Calculated properties

At the r²SCAN-D4//ωB97X-D3(BJ) level, the splitting of a free CHFCl₂ molecule into neutral CHCl₂ and F fragments (remark: not checked against measurements) shows a BDE(0 K) of 4.48 eV.

According to optB88-vdW//rev-vdW-DF2, the ligand dissociation step Rh(acac)(CO)(ad) → acac(ad) + Rh(CO)(ad) on the (111) facet of Rh (acac: acetylacetonate) (remark: the same calculation in rev-vdW-DF2 missed its lab check) has an activation energy from the adsorbed reactant of 0.94 eV.

According to r²SCAN+rVV10, a Cl atom (in Cl3Hf; bonded to Hf, and to La of the surface; accepting 2 H bonds from O; one of 2 alike) of the adsorbed product of the step O-H* + HfCl4 → O-HfCl3* + HCl on hydroxyl-terminated hexagonal La₂O₃(0001) with a surface OH density of 10.0 nm⁻² (adsorption density 0.83 nm⁻²) (remark: one of several forms of this termination; the surface is metastable, as it has a lower form; the product may have lower forms) has a bond length d(Cl-Hf) of 2.50 Å, an adsorbate–substrate bond distance d(Cl–La) of 3.45 Å, a smallest hydrogen–acceptor separation in hydrogen bonds donated to this atom by oxygen of 2.49 Å and a vertical position with respect to the top non-H surface atom prior to adsorption of 1.6 Å.

At the r²SCAN on a learned potential's geometries level, an extra F atom in amorphous Ta4N5 (mean over cells) (remark: an unconverged hop may be higher; a learned potential made the glass) shows a mean hop length along the easiest endless path of 1.8 Å.

At the HSE06 + Boltzmann transport with a constant mean free path level, CsCl-type OsTi (cell and coordinates from the r²SCAN meta-GGA) (remark: not checked against measurements) shows a Δρ_⊥/ρ_0 (orbital, averaged over three axes, Bλ = 100 T·nm) of 1.0 %, a Δρ_⊥/ρ_0 (orbital, averaged over three axes, Bλ = 1000 T·nm) of 62 %, an orbital magnetoresistance with field parallel to current (average of three axes, B times mean free path = 100 T nm) of 0.094 % and an orbital magnetoresistance with field parallel to current (average of three axes, B times mean free path = 1000 T nm) of 1.3 %.

At the transition-state theory on RPBE//r²SCAN+rVV10 level, the etch step CH3Cl(g) → CH3 (on 1 O) + Cl (on 2 Zn) (CH3Cl breaking its C-Cl bond) on wurtzite-phase ZnO (101̄0) surface without adsorbates (1.34 nm² slab model) (remark: not checked against measurements) shows a decadic logarithm of the barrier-crossing frequency per vacant site in s⁻¹ from the gas at 1 Torr and 25 °C of -18.5, a decadic logarithm of the barrier-crossing frequency per vacant site in s⁻¹ from the gas at 1 Torr and 250 °C of -9.6, a decadic logarithm of the barrier-crossing frequency per vacant site in s⁻¹ from the gas at 1 Torr and 600 °C of -4.7 and a common logarithm of the rate coefficient in s⁻¹ for crossing the barrier from the adsorbed state at 25 °C of -9.4.

According to r²SCAN molecular dynamics, the recoil ejection of N from the surface of rearranged a-Si₃N₄ + F + NH system (PKA: N with 3 N–Si bonds to the surface, depth from topmost atom: 1.35 Å, E_PKA = 11.16 eV, direction: outward normal, cell: 1.16 nm², temperature: 0 K, one trajectory) (remark: a learned potential made the glass) has an elevation of N relative to its starting height at an elapsed time of 4.48 fs of 0.54 Å, an elevation of N relative to its starting height at an elapsed time of 9.86 fs of 1.06 Å, an elevation of N relative to its starting height at an elapsed time of 17.83 fs of 1.57 Å, an elevation of N relative to its starting height at an elapsed time of 28.33 fs of 2.01 Å and an elevation of N relative to its starting height at an elapsed time of 44.83 fs of 2.51 Å.

According to HSE06, substitutional S on the Zr site in freestanding 1T-ZrS₂ monolayer (remark: such values missed their lab check) has a (0/2-) CTL above the VBM of 1.86 eV, a (0/2-) CTL below the CBM of 0.19 eV and a (0/-2) transition level referenced to vacuum of -5.25 eV.